Simulation summary

We ran ωB97M-V/SMD//B3LYP-D4 on the H2PO4⁻-induced splitting of the Si–N bond of the water-solvated silicon nitride cluster Si(NH2)2F-NHSiH3 (3 extra explicit H2O, [etchant] = 1 M, associative pathway) (remark: this method missed its lab check; probably overstates the barrier, as another protonated group would leave first; rough, as its top isn't a saddle; ωB97M-V's Si-N barriers are far below those from measured etch rates) and found that its activation free energy at 25 °C (largest rise from the reactants or any earlier minimum) is 49.3 kJ mol⁻¹ and its log10 of the per-bond transition state theory rate in s⁻¹ at 25 °C in 1 M etchant is 4.2. We ran rev-vdW-DF2 on the WCl5/W(110) adsorption system (remark: this method missed its lab check; some starts fell apart, so it may be short-lived) and found that its adsorption energy E_ads (negative = bound) is -5.70 eV and its formation energy w.r.t. W(s) + HCl(g) + H2(g) is -6.40 eV. When the gas-phase dissociative ionization e⁻ + Ru(Me-amd)2(CO)2 → Ru(Me-amd)2(CO) + CO⁺ + 2 e⁻ (Me-amd: N,N'-dimethylacetamidinato) is calculated with B2GP-PLYP-D3(BJ)//ωB97X-D3(BJ) (remark: not checked against measurements), the thermodynamic threshold energy at 0 K is 15.98 eV. We ran HSE06 on Cr_Mg in magnesium aluminium oxide spinel (Fd-3m) and found that its nearest-neighbour Cr–O distance, charge state +3 is 1.69 Å, its off-center displacement of Cr (charge state +3) is 0.01 Å, its nearest-neighbour Cr–O distance, charge state +2 is 1.77 Å, its off-center displacement of Cr (charge state +2) is 0.00 Å, its nearest-neighbour Cr–O distance, charge state +1 is 1.87 Å and its off-center displacement of Cr (charge state +1) is 0.03 Å. We ran r2SCAN+rVV10 on the etch step (*Si)3Si• + CF4(g) → (*Si)3SiF + CF3(g) (the dangling bond taking F from CF4) on (111) surface of silicon with every outermost atom terminated by a single hydrogen atom (supercell cross-section 1.15 nm²) (remark: not checked against measurements) and found that its ΔE_ads prior to reaction (< 0 when bound) is -0.14 eV, its E_rxn (non-interacting products minus non-interacting reactants) is -0.30 eV, its adsorbed product complex energy with respect to the isolated reactants is -0.49 eV and its desorption energy of the gas-phase product is 0.19 eV. When tantalum trialuminide (I4/mmm) (D022 structure, in tension along [110], other stresses relaxed) is calculated with RPBE (remark: the same calculation in r2SCAN missed its lab check), the theoretical tensile strength, taken at the first true-stress peak is 21.3 GPa. We ran PBE0-D3(BJ)//ωB97X-D3(BJ) on the gas-phase dissociative electron attachment e⁻ + SiH3OO → O2⁻ + SiH3 (parent molecule: silylperoxyl radical) (remark: not checked against measurements) and found that its thermodynamic threshold energy at 0 K is 1.60 eV. When the O_i–As_Si center in α-quartz silicon(IV) oxide (P3_221) (charge -1, C1 symmetry, atom: the defect's O, with 1 Si and 1 As as neighbours) is calculated with PBEsol at r2SCAN's lattice, the highest local vibrational mode (LVM) frequency with only this atom allowed to move (72-site supercell, single-k-point sampling) is 687 cm^-1. We ran binary-encounter-Bethe (BEB) theory on Hartree-Fock orbitals with an ωB97M-V threshold on gaseous MgCp(NCO) (name: (cyclopentadienyl)(isocyanato)magnesium) (remark: not checked against measurements) and found that its total electron-impact ionization cross section at 70 eV is 16.5 Å², its total electron-impact ionization cross section at 100 eV is 16.2 Å², its total electron-impact ionization cross section at 200 eV is 13.0 Å², its total electron-impact ionization cross section at 500 eV is 7.75 Å² and its total electron-impact ionization cross section at 1000 eV is 4.72 Å². When a free pair of neutral indium and tungsten atoms (lowest-lying state found, unrestricted orbitals) is calculated with scalar-relativistic r2SCAN, the ⟨S²⟩ at 0.4 Å is 4.50, the ⟨S²⟩ at 0.45 Å is 0.75, the ⟨S²⟩ at 0.5 Å is 0.76, the ⟨S²⟩ at 0.6 Å is 1.36, the ⟨S²⟩ at 0.7 Å is 0.76 and the ⟨S²⟩ at 0.8 Å is 0.77. When one impact of a neutral 6.8 eV Xe atom on bare Pt(111) (incident at 30° from the normal, on a line that passes 1.75 Å from Pt at the top and 1.50 Å from Pt at the top, slab at 0 K, at the moment of the greatest force on the projectile) is calculated with r2SCAN molecular dynamics (remark: one trajectory, not a mean), the force F exerted on the projectile is 9.2 eV/Å, the d(projectile–nearest Pt) is 2.23 Å, the projectile depth d below the host's uppermost atom (d < 0 above it) is -1.92 Å and the kinetic energy E_kin of the bombarding particle is 3.88 eV. When wurtzite AlN doped with 8.33% Sc on the cation sites (single-domain (0001) epitaxial film, 0% biaxial strain, alloy modeled by one Al44Sc4N48 SQS) is calculated with PBEsol (remark: not checked against measurements), the out-of-plane d33,f of a substrate-clamped film is 6.04 pm/V.